The Zn_Ga-Mg_Ga associate in monoclinic gallium(III) oxide (charge -1, spin 1/2, on the Ga site with 4 O at a mean 1.84 Å and the Ga site with 6 O at a mean 2.00 Å, about C1 symmetry, nucleus: O with 1 Ga at 1.88 Å, 1 Zn at 1.99 Å and 1 Mg at 2.07 Å, with the most spin) was studied in DD-PBE0 on HSE06 geometries, where its isotropic ¹⁷O hyperfine constant A_iso equals -60.1 MHz, its ¹⁷O dipolar hyperfine coupling T (A∥ = a_iso + 2T) equals -125 MHz, its quadrupolar coupling constant χ of oxygen-17 equals -12.5 MHz and its net unpaired spin inside the atomic Voronoi polyhedron equals 0.820 electrons.
Pb_Hf in monoclinic hafnia (charge +1, spin 1/2, about C1 symmetry, nucleus: O with 3 Hf at 2.04 to 2.16 Å, 2.72 Å from the atom with the most spin) was studied in HSE06, where its isotropic ¹⁷O hyperfine constant A_iso equals -12.4 MHz, its ¹⁷O dipolar hyperfine coupling T (A∥ = a_iso + 2T) equals -12.6 MHz, its quadrupolar coupling constant χ of oxygen-17 equals -1.52 MHz, its asymmetry parameter η equals 0.64, its net unpaired spin inside the atomic Voronoi polyhedron equals 0.073 electrons and its s-projected spin magnetization within the atom's PAW sphere equals 0.002 electrons.
Within r²SCAN on HSE06 geometries, the O_i-Ti_Zr associate in m-zirconium dioxide (charge +1, spin 1/2, about C1 symmetry, nucleus: O with 1 O at 1.35 Å and 3 Zr at 2.20 to 2.78 Å, part of the defect and with the most spin) (remark: in a test radical the isotropic part was over 25% off the all-electron value) is found to have an isotropic ¹⁷O hyperfine constant A_iso of -69.2 MHz and a ¹⁷O dipolar hyperfine coupling T (A∥ = a_iso + 2T) of -92.6 MHz.
Within HSE06, the Ti_Mg-B_Mg associate in magnesia [Fm-3m, #225] (charge +1, spin 1, about C1 symmetry, nucleus: O with 4 Mg at 2.01 to 2.08 Å and 1 Ti at 2.08 Å, 2.08 Å from the atom with the most spin) is found to have an isotropic ¹⁷O hyperfine constant A_iso of 1.63 MHz, a ¹⁷O dipolar hyperfine coupling T (A∥ = a_iso + 2T) of -1.75 MHz, a quadrupolar coupling constant χ of oxygen-17 of 1.62 MHz, an asymmetry parameter η of 0.37, a net unpaired spin inside the atomic Voronoi polyhedron of 0.026 electrons and a PAW-sphere p spin population of the atom of 0.003 electrons.
Os_Al in corundum (aluminum oxide) (charge +1, spin 1, about C1 symmetry, nucleus: O with 3 Al at 1.88 to 2.07 Å and 1 Os at 2.00 Å, 2.0 Å from the atom with the most spin) was studied in r²SCAN on HSE06 geometries (remark: not fully relaxed; in a test radical the isotropic part was over 25% off the all-electron value), where its isotropic ¹⁷O hyperfine constant A_iso equals -5.32 MHz and its ¹⁷O dipolar hyperfine coupling T (A∥ = a_iso + 2T) equals -4.35 MHz.
Within DD-PBE0 on HSE06 geometries, Y_Zr in HZO [Pc, #7] (polar orthorhombic phase, Hf and Zr in alternate (001) planes, charge 0, spin 1/2, about C1 symmetry, nucleus: O with 2 Hf at 2.08 to 2.12 Å and 1 Zr at 2.21 Å, 2.71 Å from the atom with the most spin) (remark: a lower, rearranged state exists) is found to have an isotropic ¹⁷O hyperfine constant A_iso of -7.51 MHz, a ¹⁷O dipolar hyperfine coupling T (A∥ = a_iso + 2T) of -9.40 MHz, a quadrupolar coupling constant χ of oxygen-17 of 0.83 MHz and a net unpaired spin inside the atomic Voronoi polyhedron of 0.054 electrons.
Within DD-PBE0 on HSE06 geometries, Cu_Hf in hafnon (hafnium orthosilicate) (charge 0, spin 3/2, about Cs symmetry, nucleus: O with 1 Si at 1.63 Å, 1 Cu at 1.99 Å and 1 Hf at 2.14 Å, 1.99 Å from the atom with the most spin, mean of 2 alike) (remark: a lower, rearranged state exists; the ground state is unsure) is found to have an isotropic ¹⁷O hyperfine constant A_iso of -20.0 MHz, a ¹⁷O dipolar hyperfine coupling T (A∥ = a_iso + 2T) of -14.3 MHz, a quadrupolar coupling constant χ of oxygen-17 of 5.61 MHz and a net unpaired spin inside the atomic Voronoi polyhedron of 0.240 electrons.
A substitutional vanadium impurity at the Ti site in anatase titania (charge -1, spin 1, about C2v symmetry, nucleus: O with 3 Ti at 1.90 to 2.01 Å, 4.28 Å from the atom with the most spin, mean of 2 alike) was studied in DD-PBE0 on HSE06 geometries, where its isotropic ¹⁷O hyperfine constant A_iso equals -0.67 MHz, its ¹⁷O dipolar hyperfine coupling T (A∥ = a_iso + 2T) equals 0.11 MHz, its quadrupolar coupling constant χ of oxygen-17 equals -1.04 MHz and its net unpaired spin inside the atomic Voronoi polyhedron equals 0.001 electrons.
Within PBEsol on HSE06 geometries, the P_Si-Hf_Si associate in α-quartz silicon dioxide [P3221, #154] (charge 0, spin 1/2, about C1 symmetry, nucleus: O with 1 P at 1.58 Å and 1 Hf at 1.98 Å, 1.58 Å from the atom with the most spin) (remark: this charge is never the stable one) is found to have an isotropic ¹⁷O hyperfine constant A_iso of -14.1 MHz, a ¹⁷O dipolar hyperfine coupling T (A∥ = a_iso + 2T) of -3.37 MHz, a quadrupolar coupling constant χ of oxygen-17 of -5.16 MHz and a net unpaired spin inside the atomic Voronoi polyhedron of 0.021 electrons.
Within HSE06, the H_i-La_Zr associate in zircon-type ZrSiO4 (charge +2, spin 1, about C1 symmetry, nucleus: O with 1 Si at 1.66 Å and 2 Zr at 2.23 to 2.31 Å, 7.93 Å from the atom with the most spin) (remark: the defect's images may have set the spin's place) is found to have an isotropic ¹⁷O hyperfine constant A_iso of -29.9 MHz, a ¹⁷O dipolar hyperfine coupling T (A∥ = a_iso + 2T) of -33.3 MHz, a quadrupolar coupling constant χ of oxygen-17 of -5.05 MHz, an asymmetry parameter η of 0.89, a net unpaired spin inside the atomic Voronoi polyhedron of 0.402 electrons and a s-projected spin magnetization within the atom's PAW sphere of 0.010 electrons.
Within DD-PBE0 on HSE06 geometries, the H_i-N_O associate in hexagonal germania (charge +1, spin 1/2, about C1 symmetry, nucleus: O with 2 Ge at 1.74 to 1.75 Å, 3.16 Å from the atom with the most spin) is found to have an isotropic ¹⁷O hyperfine constant A_iso of -1.58 MHz, a ¹⁷O dipolar hyperfine coupling T (A∥ = a_iso + 2T) of -2.03 MHz, a quadrupolar coupling constant χ of oxygen-17 of -7.38 MHz and a net unpaired spin inside the atomic Voronoi polyhedron of 0.009 electrons.
Pt_Ti in antiferrodistortive STO (charge -1, spin 1/2, about C1 symmetry, nucleus: O with 1 Ti at 1.92 Å, 1 Pt at 2.00 Å and 4 Sr at 2.62 to 2.90 Å, 2.0 Å from the atom with the most spin) was studied in r²SCAN on HSE06 geometries (remark: some of the distortion may be the host's own; in a test radical the isotropic part was over 25% off the all-electron value), where its isotropic ¹⁷O hyperfine constant A_iso equals -12.3 MHz and its ¹⁷O dipolar hyperfine coupling T (A∥ = a_iso + 2T) equals -1.65 MHz.
Within r²SCAN on HSE06 geometries, Ge_Y in cubic yttria [Ia-3, #206] (charge 0, spin 1/2, on the Y site with 6 O at a mean 2.28 Å, about C3 symmetry, nucleus: O with 1 Ge at 1.89 Å and 3 Y at 2.35 to 2.46 Å, 1.89 Å from the atom with the most spin, mean of 3 alike) (remark: this charge is never the stable one; in a test radical the isotropic part was over 25% off the all-electron value) is found to have an isotropic ¹⁷O hyperfine constant A_iso of -52.2 MHz and a ¹⁷O dipolar hyperfine coupling T (A∥ = a_iso + 2T) of -13.4 MHz.
Within r²SCAN on HSE06 geometries, the N_O-Mg_In associate in bixbyite indium(III) oxide (charge +1, spin 1/2, on the In site with 6 O at a mean 2.19 Å, about C1 symmetry, nucleus: O with 4 In at 2.14 to 2.24 Å, 2.72 Å from the atom with the most spin) (remark: in a test radical the isotropic part was over 25% off the all-electron value) is found to have an isotropic ¹⁷O hyperfine constant A_iso of -16.4 MHz and a ¹⁷O dipolar hyperfine coupling T (A∥ = a_iso + 2T) of -6.86 MHz.